formula; method; result
H|Ge1Si2|H at +3% strain with 12.5×10¹² electrons per cm²; DFT-r2SCAN; "energy-gap Stark shift 29 meV; gate voltage 1.71 V; capacitance-equivalent thickness (CET) 1.75 nm"
CN/Si₁Ge₁/H at an electron density of 1.5×10¹³ cm⁻²; DFT-r2SCAN; "energy-gap Stark shift -53 meV; gate voltage -1.85 V; capacitance-equivalent thickness (CET) 1.71 nm"
Br|Ge2|H at −2.2% strain with 15×10¹² electrons per cm²; our DFT code (LDA, rigid bands); energy-gap Stark shift 26 meV
Br|Si3|H at +1% strain with 18×10¹² electrons per cm²; Quantum ESPRESSO (PBE, charged gate); "energy-gap Stark shift 36 meV; gate voltage 1.26 V; capacitance-equivalent thickness (CET) 1.42 nm"
CH3|Ge1Si2|H at +1.5% strain with 8.5×10¹² holes per cm²; our DFT code (LDA, charged gate); energy-gap Stark shift 75 meV
H|Ge2|H at −2.5% strain with 6×10¹² electrons per cm²; our DFT code (LDA, rigid bands); "energy-gap Stark shift -9 meV; gate voltage 1.60 V; capacitance-equivalent thickness (CET) 2.15 nm"
Cl|Si1Ge3|H at +0.5% strain with 4×10¹² electrons per cm²; our DFT code (LDA, charged gate); "energy-gap Stark shift -37 meV; gate voltage -0.308 V; capacitance-equivalent thickness (CET) 2.16 nm"
H|Ge2Si1|H at −0.98% strain with 6×10¹² electrons per cm²; DFT-r2SCAN; "energy-gap Stark shift 81 meV; gate voltage 1.72 V; capacitance-equivalent thickness (CET) 1.85 nm"
H|Ge1Si1|H at −1% strain with 20×10¹² holes per cm²; our DFT code (LDA, rigid bands); "energy-gap Stark shift 51 meV; capacitance-equivalent thickness (CET) 1.67 nm"
H|Ge4|H with 5×10¹² holes per cm²; VASP (PBE, rigid bands); "energy-gap Stark shift -38 meV; gate voltage -0.0740 V; capacitance-equivalent thickness (CET) 1.86 nm"
H|Ge4|Cl with 21×10¹² holes per cm²; VASP (PBE, rigid bands); "energy-gap Stark shift -74 meV; gate voltage -1.30 V; capacitance-equivalent thickness (CET) 1.75 nm"
Br|Si3|H at −1.5% strain with 17×10¹² holes per cm²; Quantum ESPRESSO (PBE, charged gate); "energy-gap Stark shift 31 meV; capacitance-equivalent thickness (CET) 1.37 nm"
CH3|Si4|CH3 with 6.18×10¹² electrons per cm²; DFT-r2SCAN; "energy-gap Stark shift -41 meV; gate voltage 2.24 V; capacitance-equivalent thickness (CET) 1.79 nm"
H/Si₄/H slab at ε = +1.5% and p_2D = 1.6×10¹³ cm⁻²; DFT-r2SCAN; "energy-gap Stark shift -33 meV; gate voltage -1.71 V; capacitance-equivalent thickness (CET) 1.76 nm"
CN|Si5|CH3 at −1% strain with 22×10¹² electrons per cm²; our DFT code (LDA, rigid bands); energy-gap Stark shift -63 meV
F/Ge₃/Br (1.5% compression, 8E12 holes/cm²); our DFT code (LDA, rigid bands); energy-gap Stark shift -29 meV
H|Si6|H at −2% strain with 9×10¹² electrons per cm²; our DFT code (LDA, rigid bands); "energy-gap Stark shift -71 meV; capacitance-equivalent thickness (CET) 1.87 nm"
H|Si4|H at −2% strain with 9×10¹² electrons per cm²; our DFT code (LDA, rigid bands); "energy-gap Stark shift -26 meV; capacitance-equivalent thickness (CET) 1.78 nm"
CN|Si2|Br at −2% strain with 20×10¹² holes per cm²; our DFT code (LDA, rigid bands); "energy-gap Stark shift -25 meV; gate voltage -6.04 V; capacitance-equivalent thickness (CET) 1.71 nm"
H/Si₁Ge₂Si₁/CH3 slab with −3% strain and hole doping of 16.5×10¹² cm⁻²; VASP (PBE, rigid bands); energy-gap Stark shift -30 meV
H|Si4|Cl at +1.5% strain with 16×10¹² electrons per cm²; VASP (PBE, rigid bands); "energy-gap Stark shift -78 meV; capacitance-equivalent thickness (CET) 1.78 nm"
Br/Si₃/H stack charged with 2E13 holes/cm²; VASP (PBE, rigid bands); "energy-gap Stark shift 34 meV; capacitance-equivalent thickness (CET) 1.47 nm"
F–Si₅–H with 1.6×10¹³ excess electrons per cm² under a strain of +1.5%; Quantum ESPRESSO (PBE, charged gate); energy-gap Stark shift 14 meV
CN/Si₂Ge₁/CN slab at +2% strain and a sheet electron density of 2.0×10¹³ cm⁻²; our DFT code (LDA, charged gate); energy-gap Stark shift -89 meV
Si₃ slab terminated by F on the first face and H on the opposite face, with 6×10¹² electrons/cm²; DFT-r2SCAN; "energy-gap Stark shift 26 meV; gate voltage -0.468 V; capacitance-equivalent thickness (CET) 1.90 nm"
H–Si₄–H with 1.6×10¹³ excess electrons per cm² under a strain of +1.5%; VASP (PBE, rigid bands); "energy-gap Stark shift -29 meV; gate voltage 2.03 V; capacitance-equivalent thickness (CET) 1.78 nm"
ultrathin H–Si₅–H layer carrying 8×10¹² holes per square centimeter under 1.5% compression; VASP (PBE, rigid bands); energy-gap Stark shift -47 meV
CN|Ge4Si2|Br at +2% strain with 20×10¹² electrons per cm²; our DFT code (LDA, rigid bands); "energy-gap Stark shift 5 meV; capacitance-equivalent thickness (CET) 1.93 nm"
Cl|Si3|H at −2.1% strain with 20×10¹² holes per cm²; VASP (PBE, rigid bands); energy-gap Stark shift 19 meV
Br/Si₃/H slab at ε = +1.5% and p_2D = 1.6×10¹³ cm⁻²; VASP (PBE, rigid bands); "energy-gap Stark shift 36 meV; capacitance-equivalent thickness (CET) 1.48 nm"
1% compressively strained H–Si₅–H film with a sheet electron concentration of 1.5 × 10¹³ cm⁻²; VASP (PBE, rigid bands); energy-gap Stark shift -49 meV
H|Ge1Si1Ge3|H at +1% strain with 15×10¹² electrons per cm²; VASP (PBE, rigid bands); energy-gap Stark shift -113 meV